DFT results

| compound | symmetry | system | method | result |
|---|---|---|---|---|
| RbCdGeAs2 | P-1 | -2.4% uniaxial strain along [100] | HSE06@PBE | computed direct gap E<sub>g</sub>,dir 1.341 eV |
| rhombohedral ordered Ta<sub>0.5</sub>Nb<sub>0.5</sub>C | R-3m, rhombohedral | - | WC | DOS within ~0.2 eV of E<sub>F</sub> 0.337 states/eV per atom; ⟨v<sub>F</sub>⟩ 7.658 10⁵ m/s |